BaLaAgTe3 (P2_1/m, monoclinic) was studied in r²SCAN+rVV10, where its effective mass of holes in the b direction equals 0.35 mₑ, its hole mass 11° off the bc-plane normal equals 3.1 mₑ and its effective mass of holes at 11° to the c-axis equals 14 mₑ. Sr2Au3In4Bi (P-4m2, tetragonal) was studied in DFT-r2SCAN, where its V_zz(Sr) equals 2.96 ×10²¹ V/m², its η_Q(Sr) equals 0.59, its abs(C_Q) for Sr equals 21.8 MHz, its max. NQR freq. (Sr) equals 3.53 MHz, its V_zz(Bi) equals -36.6 ×10²¹ V/m² and its η_Q(Bi) equals 0.00. Within DFT-r2SCAN, La4YIn (P21/m) is found to have a η_Q(Y) of 0.95. Within r²SCAN+rVV10, Ba2SnBi3 (Pnma, orthorhombic) is found to have a V_zz(Sn) of -12.0 ×10²¹ V/m² and a η_Q(Sn) of 0.24. Within DFT-r2SCAN, SrRhSi2 (Cmcm, orthorhombic) is found to have a V_zz(Sr) of -6.18 ×10²¹ V/m², a η_Q(Sr) of 0.76, an abs(C_Q) for Sr of 45.6 MHz, a max. NQR freq. (Sr) of 7.22 MHz, a V_zz(Rh) of 5.92 ×10²¹ V/m² and a η_Q(Rh) of 0.78. Within DFT-r2SCAN, SrBi2InO6 (R3, rhombohedral) is found to have an elastic modulus c11 of 172 GPa, an elastic modulus c12 of 126 GPa, an elastic modulus c13 of 88.8 GPa, an elastic modulus c33 of 115 GPa, an elastic modulus c44 of 39.8 GPa and an elastic modulus c14 of -8.9 GPa. Cs2TlVF6 (R-3m, rhombohedral) was studied in r²SCAN+U, where its mean V spin moment together with the spin it induces in its surroundings equals 2 Bohr magnetons. Sr2Pt4SnBi3 (P-4m2, tetragonal) was studied in r²SCAN+rVV10, where its mean Bader charge on strontium atoms equals 1.45 e, its mean Bader charge on platinum atoms equals -1.09 e, its mean Bader charge on tin atoms equals 0.45 e and its mean Bader charge on bismuth atoms equals 0.34 e. BaSc2F8 (C2, monoclinic) was studied in r²SCAN shifted to the HSE06 gap, where its E_onset (direct absorption, α = 1/μm) equals 8.99 eV, its computed onset energy in excess of the band gap E_g equals 0.11 eV, its E_onset (direct absorption, α = 10/μm) equals 9.22 eV, its direct optical absorption coefficient α at λ = 589 nm equals 0.00 per μm and its η_max of an ideal 0.5 μm thick solar cell (direct transitions only) equals 0.0 %. Y6Fe2Al (Immm, orthorhombic) was studied in DFT-r2SCAN, where its volume per atom equals 25.8 Å³/atom. MgNb4O10 (P1, triclinic) was studied in DFT-HSE06, where its computed electronic band gap equals 1.27 eV. Within DFT-HSE06, Rb4PdAs2S8 (P-1) is found to have a computed minimum direct band gap of 2.87 eV and a computed E_g (with SOC) of 2.84 eV. Within DFT-r2SCAN, Ta2O3(TeO3)2 (P2_1/c, monoclinic) is found to have a b-axis electron effective mass of 1.8 mₑ, an electron effective mass m_e* at 2° from a of 1.9 mₑ and an electron effective mass at 2° from the normal to the ab plane of 10 mₑ. LaNiAl3 (I4mm, tetragonal) was studied in DFT-r2SCAN, where its hyperbolic window width equals 0.00 eV and its absorptive part ε_2 of the interband dielectric function averaged from 800 to 2500 nm equals 31. Within r²SCAN+rVV10, C11H11N3S2 (P-1, triclinic) is found to have an elastic modulus c24 of -6.2 GPa, an elastic modulus c25 of 0.1 GPa, an elastic modulus c26 of 1.8 GPa, an elastic modulus c34 of -4.4 GPa, an elastic modulus c35 of 5.9 GPa and an elastic modulus c36 of -2.7 GPa. Within DFT-r2SCAN, PtAg8Au2 (Immm, orthorhombic) is found to have a ΔH_f of 0.02 eV atom⁻¹. Ba2Ti7O16 (R-3, rhombohedral) was studied in DFT-r2SCAN, where its modulus of rigidity (G) equals 62.9 GPa, its Young's modulus equals 171 GPa, its Poisson's ratio equals 0.36, its theoretical density equals 5.16 g/cm³, its bulk modulus equals 202 GPa and its universal elastic anisotropy index equals 3.9. Within DFT-HSE06, C12H12ClNO5 (P2_1, monoclinic) is found to have a computed minimum direct band gap of 4.77 eV and a computed E_g (with SOC) of 4.77 eV. Within DFT-r2SCAN, CaLaZn2 (Fm-3m, cubic) is found to have an ε″ (interband, 0.5 eV) of 46, an ε″ (interband, 0.75 eV) of 38, an ε″ (interband, 1 eV) of 21, an ε″ (interband, 1.25 eV) of 17, an ε″ (interband, 1.5 eV) of 17 and an ε″ (interband, 2 eV) of 20. Within r²SCAN+U, Na2MoF5 (C2/c) is found to have a m_e*[001] of 0.67 mₑ, a b-axis electron effective mass of 15 mₑ and a m_e* (⊥ bc) of 31 mₑ. Mg3PdO2(BO3)2 (C2/m, monoclinic) was studied in DFT-r2SCAN, where its electron band mass equals 13.00 mₑ. Er2Cu2O5 (Pna21) was studied in r²SCAN+U, where its mean Bader atomic volume of erbium equals 12.7 Å3, its mean Bader atomic volume of copper equals 11.1 Å3 and its mean Bader atomic volume of oxygen equals 13.4 Å3. Rb2MnCl5 (I4mm, tetragonal) was studied in r²SCAN+U+rVV10, where its ΔE_hull equals 34 meV per atom and its theoretical density equals 2.82 g/cm³. NdIr2B2 (Fddd, orthorhombic) was studied in DFT-r2SCAN, where its Fermi-level density of states equals 0.40 per eV per atom. Within DFT-r2SCAN, Ti2CoIr2CuGa2 (P-4m2, tetragonal) is found to have a copper 3d occupation number per atom of 9.7, an occupied Cu 3d band center relative to the Fermi level of -3.54 eV, a gallium 4s occupation number per atom of 1.2, an occupied Ga 4s band center relative to the Fermi level of -7.86 eV, a gallium 4p occupation number per atom of 2.7 and an occupied Ga 4p band center relative to the Fermi level of -4.03 eV. HoAu (Cmcm, orthorhombic) was studied in DFT-r2SCAN (remark: 4f levels left out), where its computed electronic band gap equals 0.00 eV. Within DFT-r2SCAN, LaCoN3 (Cmmm, orthorhombic) is found to have a mean Bader charge on lanthanum atoms of 1.85 e, a mean Bader charge on cobalt atoms of 0.78 e and a mean Bader charge on nitrogen atoms of -0.88 e. MgNi2IrO6 (R3, rhombohedral) was studied in DFT-r2SCAN, where its mean Ir spin moment together with the spin it induces in its surroundings equals 2.06 Bohr magnetons. Within DFT-r2SCAN, Y2Co2Si2C (C2/m, monoclinic) is found to have a modulus of rigidity (G) of 83.7 GPa, a Young's modulus of 206 GPa, a Poisson's ratio of 0.23, a theoretical density of 5.65 g/cm³, a bulk modulus of 126 GPa and a universal elastic anisotropy index of 0.47. PbFeCr2F8 (P-1, triclinic) was studied in r²SCAN+U, where its lead 6s occupation number per atom equals 1.9, its band center ε_6s − E_VBM of occupied Pb states equals -6.81 eV, its lead 6p occupation number per atom equals 0.6, its band center ε_6p − E_VBM of occupied Pb states equals -5.99 eV, its iron 3d occupation number per atom equals 6.1 and its band center ε_3d − E_VBM of occupied Fe states equals -3.65 eV. Zr4RhAg (Cmmm, orthorhombic) was studied in DFT-r2SCAN, where its free-carrier plasma energy without interband screening equals 3.43 eV, its lowest unscreened intraband plasma energy over electric-field directions equals 3.33 eV, its lowest-energy plasmon equals 14.78 eV, its plasmonic figure of merit −ε′/ε″ at 633 nm equals 0.16, its opaque-surface solar absorptance α_sol equals 38 % and its luminous transmittance of a 10 nm thick film equals 18 %. Within r²SCAN+rVV10, Rb2ZnSnTe4 (I-42m) is found to have an ab-plane effective electron mass of 0.35 mₑ and a m_e*[001] of 0.38 mₑ.